With r2SCAN meta-GGA, we obtain for an O atom (bonded to 1 Ga and 3 Zn; 3.74 Å from the defect) at interstitial H (charge -1; as a hydroxyl; nearest metals Zn at 2.4 Å, Zn at 2.5 Å, Ga at 2.6 Å, Ga at 2.7 Å and Zn at 2.7 Å) in non-crystalline Ga-Zn oxide of metal composition Ga:Zn = 1:1 (remark: not checked against measurements; a learned potential made the glass; metals trap two of the electrons; includes a lasting rearrangement of the glass; without the cell's charged background, about 0.2 eV higher per unit of positive charge; with the core hole its sign may differ) an O 1s binding energy shift in the initial-state approximation, relative to the O mean in the pristine film of 0.30 eV and an initial-state contribution to the O 1s binding energy shift, referenced to the same atom with no defect present of 0.39 eV. Calculations on an O atom (bonded to 2 In and 1 Zn; 3.99 Å from the defect) at interstitial H (charge -1; as a hydroxyl; nearest metals In at 2.5 Å, In at 2.6 Å, In at 2.6 Å, Ga at 2.7 Å and Zn at 3.0 Å) in amorphous In-Ga-Zn oxide (In:Ga:Zn = 5:1:3) with r2SCAN meta-GGA (remark: not checked against measurements; a learned potential made the glass; it may ionize in a larger cell; metals trap two of the electrons, and in HSE06 such forms are almost never as stable as charge +1; without the cell's charged background, about 0.2 eV higher per unit of positive charge; with the core hole its sign may differ) yield an O 1s binding energy shift in the initial-state approximation, relative to the O mean in the pristine film of -0.57 eV and an initial-state contribution to the O 1s binding energy shift, referenced to the same atom with no defect present of 0.11 eV. With r2SCAN meta-GGA, we obtain for an O atom (bonded to 2 In, 1 Ga and 1 Zn; 3.44 Å from the defect) at interstitial H (charge -1; as H on metal; nearest metals In at 1.8 Å, Ga at 1.9 Å, Ga at 2.3 Å, In at 2.6 Å and Ga at 3.7 Å) in amorphous In-Ga-Zn oxide (In:Ga:Zn = 3:2:1) (remark: not checked against measurements; a learned potential made the glass; usually not the lowest form at this charge; includes a lasting rearrangement of the glass; without the cell's charged background, about 0.2 eV higher per unit of positive charge; with the core hole its sign may differ) an O 1s binding energy shift in the initial-state approximation, relative to the O mean in the pristine film of 0.57 eV and an initial-state contribution to the O 1s binding energy shift, referenced to the same atom with no defect present of 0.12 eV. With r2SCAN meta-GGA, we obtain for an O atom (bonded to 2 In and 1 Ga; 2.99 Å from the defect) at interstitial H (charge +1; as a hydroxyl; nearest metals Ga at 2.4 Å, In at 2.5 Å, Ga at 2.5 Å, Ga at 2.8 Å and Ga at 3.0 Å) in amorphous In-Ga-Zn oxide (In:Ga:Zn = 2:3:1) (remark: not checked against measurements; a learned potential made the glass; includes a lasting rearrangement of the glass; without the cell's charged background, about 0.2 eV higher per unit of positive charge; with the core hole its sign may differ) an O 1s binding energy shift in the initial-state approximation, relative to the O mean in the pristine film of 0.13 eV and an initial-state contribution to the O 1s binding energy shift, referenced to the same atom with no defect present of -0.02 eV. Calculations on an O atom (bonded to 1 In and 3 Ga; 3.75 Å from the defect) at an O vacancy holding two H (charge +2; as one H on metal and a hydroxyl; the missing O was bonded to 1 In and 2 Ga; nearest metals Ga at 1.9 Å, In at 2.2 Å, Ga at 2.5 Å, Ga at 2.8 Å and Ga at 3.6 Å) in non-crystalline In-Ga oxide of metal composition In:Ga = 1:2 with r2SCAN meta-GGA (remark: not checked against measurements; a learned potential made the glass; without the cell's charged background, about 0.2 eV higher per unit of positive charge; with the core hole its sign may differ) yield an O 1s binding energy shift in the initial-state approximation, relative to the O mean in the pristine film of 0.26 eV and an initial-state contribution to the O 1s binding energy shift, referenced to the same atom with no defect present of 0.13 eV. With r2SCAN meta-GGA, we obtain for an O atom (bonded to 3 In and 1 Ga; 2.81 Å from the defect) at an O vacancy holding one H (charge +1; as H on metal; the missing O was bonded to 2 In and 1 Ga; nearest metals Ga at 1.9 Å, In at 2.3 Å, In at 2.6 Å, In at 3.2 Å and In at 3.4 Å) in non-crystalline In-Ga oxide of metal composition In:Ga = 2:1 (remark: not checked against measurements; a learned potential made the glass; without the cell's charged background, about 0.2 eV higher per unit of positive charge; with the core hole its sign may differ) an O 1s binding energy shift in the initial-state approximation, relative to the O mean in the pristine film of 0.36 eV and an initial-state contribution to the O 1s binding energy shift, referenced to the same atom with no defect present of 0.06 eV. Calculations on an O atom (bonded to 3 In and 1 Ga; 2.85 Å from the defect) at an O vacancy (charge +2; the missing O was bonded to 4 In; nearest metals In at 2.5 Å, In at 2.6 Å, In at 2.7 Å, In at 2.8 Å and Ga at 2.9 Å) in amorphous In-Ga oxide (In:Ga = 3:1) with r2SCAN meta-GGA (remark: not checked against measurements; a learned potential made the glass; without the cell's charged background, about 0.2 eV higher per unit of positive charge; with the core hole its sign may differ) yield an O 1s binding energy shift in the initial-state approximation, relative to the O mean in the pristine film of 0.20 eV and an initial-state contribution to the O 1s binding energy shift, referenced to the same atom with no defect present of 0.03 eV. Calculations on an O atom (bonded to 1 In and 2 Ga; 3.79 Å from the defect) at an O vacancy holding one H (charge -1; as H on metal; the missing O was bonded to 2 Ga and 1 Zn; nearest metals Ga at 1.5 Å, Ga at 1.5 Å, Zn at 2.0 Å, Zn at 3.8 Å and In at 3.8 Å) in a-InGaZnO4 with r2SCAN meta-GGA (remark: not checked against measurements; a learned potential made the glass; metals trap two of the electrons, and in HSE06 such forms are almost never as stable as charge +1; without the cell's charged background, about 0.2 eV higher per unit of positive charge; with the core hole its sign may differ) yield an O 1s binding energy shift in the initial-state approximation, relative to the O mean in the pristine film of 0.54 eV and an initial-state contribution to the O 1s binding energy shift, referenced to the same atom with no defect present of -0.01 eV. With r2SCAN meta-GGA, we obtain for an O atom (bonded to 3 Ga; 2.53 Å from the defect) at an O vacancy with one H 2.9 Å away (charge -1; as H on metal; the missing O was bonded to 3 Ga; the metals nearest to the vacant site are Ga at 1.5 Å, Ga at 1.6 Å, Ga at 2.1 Å, Ga at 3.1 Å and Ga at 3.5 Å) in non-crystalline Ga-Zn oxide of metal composition Ga:Zn = 5:1 (remark: not checked against measurements; a learned potential made the glass; metals trap two of the electrons; without the cell's charged background, about 0.2 eV higher per unit of positive charge; with the core hole its sign may differ) an O 1s binding energy shift in the initial-state approximation, relative to the O mean in the pristine film of 0.44 eV and an initial-state contribution to the O 1s binding energy shift, referenced to the same atom with no defect present of 0.11 eV. Calculations on an O atom (bonded to 2 In, 1 Ga and 1 Zn; 2.96 Å from the defect) at an O vacancy holding one H (charge +1; as H on metal; the missing O was bonded to 3 In and 1 Zn; nearest metals In at 2.2 Å, In at 2.5 Å, Zn at 2.5 Å, In at 2.5 Å and In at 3.0 Å) in amorphous In-Ga-Zn-O (In:Ga:Zn = 1:3:6) with r2SCAN meta-GGA (remark: not checked against measurements; a learned potential made the glass; without the cell's charged background, about 0.2 eV higher per unit of positive charge; with the core hole its sign may differ) yield an O 1s binding energy shift in the initial-state approximation, relative to the O mean in the pristine film of 0.13 eV and an initial-state contribution to the O 1s binding energy shift, referenced to the same atom with no defect present of 0.17 eV. With r2SCAN meta-GGA, we obtain for an O atom (neighbours Ga at 1.85 Å (which has 4 O), Ga at 1.91 Å (5 O), Ga at 2.00 Å (4 O); 2.62 Å from the defect) at interstitial H (charge -1; as H on metal; nearest metals Ga at 1.6 Å, Ga at 2.5 Å, Ga at 2.9 Å, Ga at 3.0 Å and Ga at 3.2 Å) in amorphous Ga-Zn oxide (Ga:Zn = 2:1) (remark: not checked against measurements; a learned potential made the glass; usually not the lowest form at this charge; without the cell's charged background, about 0.2 eV higher per unit of positive charge; with the core hole its sign may differ) an O 1s binding energy shift in the initial-state approximation, relative to the O mean in the pristine film of 0.06 eV and an initial-state contribution to the O 1s binding energy shift, referenced to the same atom with no defect present of -0.74 eV. Calculations on an O atom (bonded to 3 Ga; 2.76 Å from the defect) at an O vacancy holding one H (charge -1; as H on metal; the missing O was bonded to 3 Ga; nearest metals Ga at 1.8 Å, Ga at 1.8 Å, Ga at 2.6 Å, Ga at 3.4 Å and Ga at 3.5 Å) in non-crystalline In-Ga oxide of metal composition In:Ga = 1:5 with r2SCAN meta-GGA (remark: not checked against measurements; a learned potential made the glass; metals trap two of the electrons, and in HSE06 such forms are almost never as stable as charge +1; includes a lasting rearrangement of the glass; without the cell's charged background, about 0.2 eV higher per unit of positive charge; with the core hole its sign may differ) yield an O 1s binding energy shift in the initial-state approximation, relative to the O mean in the pristine film of 0.33 eV and an initial-state contribution to the O 1s binding energy shift, referenced to the same atom with no defect present of -0.39 eV. Calculations on an O atom (bonded to 2 Ga and 2 Zn; 3.65 Å from the defect) at interstitial H (charge -1; as a hydroxyl; nearest metals Zn at 2.4 Å, Zn at 2.4 Å, Zn at 2.4 Å, Zn at 2.7 Å and Ga at 2.9 Å) in non-crystalline Ga-Zn oxide of metal composition Ga:Zn = 1:2 with r2SCAN meta-GGA (remark: not checked against measurements; a learned potential made the glass; it may ionize in a larger cell; metals trap two of the electrons, and in HSE06 such forms are almost never as stable as charge +1; includes a lasting rearrangement of the glass; without the cell's charged background, about 0.2 eV higher per unit of positive charge; with the core hole its sign may differ) yield an O 1s binding energy shift in the initial-state approximation, relative to the O mean in the pristine film of -0.04 eV and an initial-state contribution to the O 1s binding energy shift, referenced to the same atom with no defect present of 0.12 eV. Calculations on an O atom (bonded to 2 In and 1 Ga; to 3 In and 1 Ga without the defect; 2.86 Å from the defect) at interstitial H (charge -1; as a hydroxyl; nearest metals Ga at 2.5 Å, In at 2.5 Å, In at 2.7 Å, In at 2.7 Å and In at 2.8 Å) in non-crystalline In-Ga oxide of metal composition In:Ga = 1:1 with r2SCAN meta-GGA (remark: not checked against measurements; a learned potential made the glass; it may ionize in a larger cell; metals trap two of the electrons, and in HSE06 such forms are almost never as stable as charge +1; includes a lasting rearrangement of the glass; without the cell's charged background, about 0.2 eV higher per unit of positive charge; with the core hole its sign may differ) yield an O 1s binding energy shift in the initial-state approximation, relative to the O mean in the pristine film of 0.11 eV and an initial-state contribution to the O 1s binding energy shift, referenced to the same atom with no defect present of 0.02 eV. Calculations on an O atom (bonded to 1 Ga and 2 Zn; 3.10 Å from the defect) at an O vacancy with one H 2.3 Å away (charge -1; as H on metal; the missing O was bonded to 1 In, 1 Ga and 1 Zn; the metals nearest to the vacant site are Ga at 1.6 Å, In at 1.8 Å, Zn at 2.6 Å, Zn at 2.9 Å and Ga at 3.4 Å) in amorphous In-Ga-Zn-O (In:Ga:Zn = 2:1:1) with r2SCAN meta-GGA (remark: not checked against measurements; a learned potential made the glass; metals trap two of the electrons, and in HSE06 such forms are almost never as stable as charge +1; without the cell's charged background, about 0.2 eV higher per unit of positive charge; with the core hole its sign may differ) yield an O 1s binding energy shift in the initial-state approximation, relative to the O mean in the pristine film of -0.42 eV and an initial-state contribution to the O 1s binding energy shift, referenced to the same atom with no defect present of -0.09 eV. With r2SCAN meta-GGA, we obtain for an O atom (bonded to 2 In and 1 Ga; 2.65 Å from the defect) at interstitial H (charge +1; as a hydroxyl; nearest metals Ga at 2.3 Å, In at 2.5 Å, In at 2.5 Å, Ga at 2.6 Å and Ga at 2.8 Å) in amorphous In-Ga-Zn-O (In:Ga:Zn = 1:4:1) (remark: not checked against measurements; a learned potential made the glass; without the cell's charged background, about 0.2 eV higher per unit of positive charge; with the core hole its sign may differ) an O 1s binding energy shift in the initial-state approximation, relative to the O mean in the pristine film of -0.37 eV and an initial-state contribution to the O 1s binding energy shift, referenced to the same atom with no defect present of 0.17 eV. With r2SCAN meta-GGA, we obtain for an O atom (bonded to 4 In; 2.77 Å from the defect) at an O vacancy holding two H (charge +2; as one H on metal and a hydroxyl; the missing O was bonded to 3 In; nearest metals In at 2.2 Å, In at 2.3 Å, In at 2.4 Å, In at 3.2 Å and In at 3.2 Å) in amorphous In2O3 (remark: not checked against measurements; a learned potential made the glass; without the cell's charged background, about 0.2 eV higher per unit of positive charge; with the core hole its sign may differ) an O 1s binding energy shift in the initial-state approximation, relative to the O mean in the pristine film of 0.26 eV and an initial-state contribution to the O 1s binding energy shift, referenced to the same atom with no defect present of 0.11 eV. With r2SCAN meta-GGA, we obtain for an O atom (bonded to 2 In and 2 Zn; 2.43 Å from the defect) at an O vacancy (charge +2; the missing O was bonded to 2 In and 2 Zn; nearest metals In at 2.1 Å, In at 2.2 Å, Zn at 2.4 Å, Zn at 2.7 Å and Zn at 3.3 Å) in amorphous In-Zn oxide (In:Zn = 1:1) (remark: not checked against measurements; a learned potential made the glass; without the cell's charged background, about 0.2 eV higher per unit of positive charge; with the core hole its sign may differ) an O 1s binding energy shift in the initial-state approximation, relative to the O mean in the pristine film of 0.40 eV and an initial-state contribution to the O 1s binding energy shift, referenced to the same atom with no defect present of 0.42 eV. Calculations on an O atom (bonded to 2 Ga and 1 Zn; to 1 Ga and 2 Zn without the defect; 3.23 Å from the defect) at an O vacancy with one H 2.2 Å away (charge -1; as H on metal; the missing O was bonded to 2 Ga and 1 Zn; the metals nearest to the vacant site are Ga at 1.6 Å, Zn at 1.7 Å, Ga at 2.7 Å, Zn at 3.1 Å and Zn at 3.2 Å) in amorphous In-Ga-Zn-O (In:Ga:Zn = 1:1:2) with r2SCAN meta-GGA (remark: not checked against measurements; a learned potential made the glass; metals trap two of the electrons, and in HSE06 such forms are almost never as stable as charge +1; includes a lasting rearrangement of the glass; without the cell's charged background, about 0.2 eV higher per unit of positive charge; with the core hole its sign may differ) yield an O 1s binding energy shift in the initial-state approximation, relative to the O mean in the pristine film of 0.08 eV and an initial-state contribution to the O 1s binding energy shift, referenced to the same atom with no defect present of 0.50 eV. With r2SCAN meta-GGA, we obtain for an O atom (bonded to 4 In; 3.59 Å from the defect) at interstitial H (charge +1; as a hydroxyl; nearest metals In at 2.5 Å, In at 2.6 Å, In at 2.6 Å, In at 2.7 Å and In at 3.2 Å) in amorphous In-Ga-Zn-O (In:Ga:Zn = 10:1:1) (remark: not checked against measurements; a learned potential made the glass; without the cell's charged background, about 0.2 eV higher per unit of positive charge; with the core hole its sign may differ) an O 1s binding energy shift in the initial-state approximation, relative to the O mean in the pristine film of 0.47 eV and an initial-state contribution to the O 1s binding energy shift, referenced to the same atom with no defect present of 0.03 eV. Calculations on an O atom (bonded to 3 In and 1 Zn; 3.83 Å from the defect) at an O vacancy holding one H (charge -1; as H on metal; the missing O was bonded to 1 In and 2 Zn; nearest metals Zn at 1.8 Å, Zn at 2.0 Å, In at 2.1 Å, In at 3.3 Å and Ga at 3.4 Å) in amorphous In-Ga-Zn-O (In:Ga:Zn = 3:1:2) with r2SCAN meta-GGA (remark: not checked against measurements; a learned potential made the glass; it may ionize in a larger cell; metals trap two of the electrons, and in HSE06 such forms are almost never as stable as charge +1; without the cell's charged background, about 0.2 eV higher per unit of positive charge; with the core hole its sign may differ) yield an O 1s binding energy shift in the initial-state approximation, relative to the O mean in the pristine film of -0.41 eV and an initial-state contribution to the O 1s binding energy shift, referenced to the same atom with no defect present of -0.02 eV. Calculations on an O atom (bonded to 2 In and 2 Zn; 2.06 Å from the defect) at interstitial H (charge -1; as a hydroxyl; nearest metals Zn at 2.5 Å, Zn at 2.6 Å, Zn at 2.7 Å, Zn at 2.7 Å and In at 2.9 Å) in non-crystalline In-Zn oxide of metal composition In:Zn = 1:3 with r2SCAN meta-GGA (remark: not checked against measurements; a learned potential made the glass; it may ionize in a larger cell; metals trap two of the electrons, and in HSE06 such forms are almost never as stable as charge +1; includes a lasting rearrangement of the glass; without the cell's charged background, about 0.2 eV higher per unit of positive charge; with the core hole its sign may differ) yield an O 1s binding energy shift in the initial-state approximation, relative to the O mean in the pristine film of 0.17 eV and an initial-state contribution to the O 1s binding energy shift, referenced to the same atom with no defect present of 0.21 eV. With r2SCAN meta-GGA, we obtain for an O atom (bonded to 2 In, 1 Ga and 1 Zn; 3.75 Å from the defect) at interstitial H (charge +1; as a hydroxyl; nearest metals Zn at 2.5 Å, In at 2.7 Å, Zn at 2.7 Å, In at 2.8 Å and In at 3.5 Å) in amorphous In-Ga-Zn-O (In:Ga:Zn = 2:1:2) (remark: not checked against measurements; a learned potential made the glass; includes a lasting rearrangement of the glass; without the cell's charged background, about 0.2 eV higher per unit of positive charge; with the core hole its sign may differ) an O 1s binding energy shift in the initial-state approximation, relative to the O mean in the pristine film of 0.79 eV and an initial-state contribution to the O 1s binding energy shift, referenced to the same atom with no defect present of 0.11 eV. Calculations on an O atom (bonded to 4 Zn; 2.71 Å from the defect) at an O vacancy holding one H (charge -1; as H on metal; the missing O was bonded to 1 Ga and 2 Zn; nearest metals Ga at 1.5 Å, Zn at 1.5 Å, Zn at 1.9 Å, Zn at 3.1 Å and Zn at 3.2 Å) in amorphous Ga-Zn oxide (Ga:Zn = 1:5) with r2SCAN meta-GGA (remark: not checked against measurements; a learned potential made the glass; it may ionize in a larger cell; metals trap two of the electrons, and in HSE06 such forms are almost never as stable as charge +1; without the cell's charged background, about 0.2 eV higher per unit of positive charge; with the core hole its sign may differ) yield an O 1s binding energy shift in the initial-state approximation, relative to the O mean in the pristine film of -0.10 eV and an initial-state contribution to the O 1s binding energy shift, referenced to the same atom with no defect present of 0.03 eV. Calculations on an O atom (bonded to 3 In; to 4 In without the defect; 3.27 Å from the defect) at an O vacancy (charge 0; the missing O was bonded to 2 In, 1 Ga and 1 Zn; nearest metals Ga at 1.4 Å, In at 2.0 Å, In at 2.2 Å, Zn at 2.6 Å and Ga at 3.2 Å) in amorphous In-Ga-Zn oxide (In:Ga:Zn = 3:1:1) with r2SCAN meta-GGA (remark: not checked against measurements; a learned potential made the glass; it may ionize in a larger cell; with the core hole its sign may differ) yield an O 1s binding energy shift in the initial-state approximation, relative to the O mean in the pristine film of 0.14 eV and an initial-state contribution to the O 1s binding energy shift, referenced to the same atom with no defect present of -0.26 eV. With r2SCAN meta-GGA, we obtain for an O atom (bonded to 3 Ga; 3.86 Å from the defect) at an O vacancy holding two H (charge 0; as two H on metals; the missing O was bonded to 3 Ga; nearest metals Ga at 1.7 Å, Ga at 2.1 Å, Ga at 2.9 Å, Ga at 3.2 Å and Ga at 3.5 Å) in a-Ga2O3 (remark: not checked against measurements; a learned potential made the glass; with the core hole its sign may differ) an O 1s binding energy shift in the initial-state approximation, relative to the O mean in the pristine film of 0.21 eV and an initial-state contribution to the O 1s binding energy shift, referenced to the same atom with no defect present of -0.27 eV. With r2SCAN meta-GGA, we obtain for an O atom (bonded to 3 In and 1 Zn; 3.52 Å from the defect) at an O vacancy (charge 0; the missing O was bonded to 2 In and 2 Zn; nearest metals In at 1.5 Å, Zn at 1.9 Å, Zn at 2.4 Å, In at 2.5 Å and Zn at 2.9 Å) in non-crystalline In-Zn oxide of metal composition In:Zn = 1:2 (remark: not checked against measurements; a learned potential made the glass; includes a lasting rearrangement of the glass; with the core hole its sign may differ) an O 1s binding energy shift in the initial-state approximation, relative to the O mean in the pristine film of 0.18 eV and an initial-state contribution to the O 1s binding energy shift, referenced to the same atom with no defect present of 0.28 eV. Calculations on an O atom (bonded to 2 Ga and 1 Zn; 2.82 Å from the defect) at interstitial H (charge -1; as H on metal; nearest metals Ga at 1.8 Å, Zn at 1.8 Å, Zn at 2.8 Å, In at 2.9 Å and Ga at 3.1 Å) in amorphous In-Ga-Zn-O (In:Ga:Zn = 1:3:2) with r2SCAN meta-GGA (remark: not checked against measurements; a learned potential made the glass; usually not the lowest form at this charge; without the cell's charged background, about 0.2 eV higher per unit of positive charge; with the core hole its sign may differ) yield an O 1s binding energy shift in the initial-state approximation, relative to the O mean in the pristine film of 0.40 eV and an initial-state contribution to the O 1s binding energy shift, referenced to the same atom with no defect present of -0.04 eV. Calculations on an O atom (bonded to 2 In and 1 Zn; 2.55 Å from the defect) at an O vacancy holding two H (charge 0; as two H on metals; the missing O was bonded to 3 In and 1 Zn; nearest metals In at 2.0 Å, In at 2.1 Å, In at 2.4 Å, Zn at 2.7 Å and In at 3.3 Å) in non-crystalline In-Zn oxide of metal composition In:Zn = 2:1 with r2SCAN meta-GGA (remark: not checked against measurements; a learned potential made the glass; with the core hole its sign may differ) yield an O 1s binding energy shift in the initial-state approximation, relative to the O mean in the pristine film of -0.58 eV and an initial-state contribution to the O 1s binding energy shift, referenced to the same atom with no defect present of 0.12 eV. With r2SCAN meta-GGA, we obtain for an O atom (bonded to 3 In and 1 Zn; 3.22 Å from the defect) at an O vacancy (charge +2; the missing O was bonded to 3 In; nearest metals In at 2.1 Å, In at 2.1 Å, In at 2.7 Å, Zn at 3.0 Å and In at 3.8 Å) in non-crystalline In-Zn oxide of metal composition In:Zn = 5:1 (remark: not checked against measurements; a learned potential made the glass; without the cell's charged background, about 0.2 eV higher per unit of positive charge; with the core hole its sign may differ) an O 1s binding energy shift in the initial-state approximation, relative to the O mean in the pristine film of -0.03 eV and an initial-state contribution to the O 1s binding energy shift, referenced to the same atom with no defect present of 0.09 eV. Calculations on an O atom (bonded to 1 In and 2 Ga; 3.68 Å from the defect) at an O vacancy holding one H (charge +1; as H on metal; the missing O was bonded to 1 In and 2 Ga; nearest metals Ga at 1.8 Å, Ga at 2.2 Å, In at 3.3 Å, In at 3.4 Å and Ga at 3.5 Å) in amorphous In-Ga-Zn oxide (In:Ga:Zn = 1:2:1) with r2SCAN meta-GGA (remark: not checked against measurements; a learned potential made the glass; without the cell's charged background, about 0.2 eV higher per unit of positive charge; with the core hole its sign may differ) yield an O 1s binding energy shift in the initial-state approximation, relative to the O mean in the pristine film of 0.25 eV and an initial-state contribution to the O 1s binding energy shift, referenced to the same atom with no defect present of -0.22 eV. Calculations on an O atom (bonded to 2 In and 2 Zn; 3.28 Å from the defect) at an O vacancy (charge 0; the missing O was bonded to 2 In and 2 Zn; nearest metals Zn at 1.7 Å, In at 1.9 Å, In at 2.3 Å, Zn at 2.3 Å and Zn at 2.9 Å) in non-crystalline In-Zn oxide of metal composition In:Zn = 1:5 with r2SCAN meta-GGA (remark: not checked against measurements; a learned potential made the glass; it may ionize in a larger cell; with the core hole its sign may differ) yield an O 1s binding energy shift in the initial-state approximation, relative to the O mean in the pristine film of -0.01 eV and an initial-state contribution to the O 1s binding energy shift, referenced to the same atom with no defect present of 0.16 eV.